* W₄Mo₃N₇ [P6̄m2, hexagonal], +2.4% biaxial strain in the (11-20) plane, other dimensions held: r2SCAN DOS near EF (about ±0.4 eV) 0.578 states/eV per atom, ΔE vs. the undeformed cell 30.79 meV atom⁻¹, average in-plane normal stress (+ tensile, − compressive) 19.07 GPa
* Sn₃As₄ [P6₃/m, hexagonal]: PET-OMat-S (machine-learned potential) elastic stiffness coefficient c44 8.64 GPa